First-principles data

As-doped In₂O₃ (Ia-3, 9.5×10²⁰ cm⁻³, 3.12% of In sites substituted) (periodic array of neutral dopants, site beside 6 O, at the undoped r2SCAN lattice, third-lowest competing form, site symmetry 2) was studied in r2SCAN (remark: not checked against measurements), where its energy relative to the lowest-energy form with site symmetry 1 equals 0.10 eV, its avg. NN bond length at the As atom equals 2.193 Å, its shortest nearest-neighbour bond length at the arsenic atom equals 1.916 Å, its longest first-neighbour distance around the arsenic atom equals 2.390 Å and its off-site displacement of the arsenic atom equals 0.14 Å.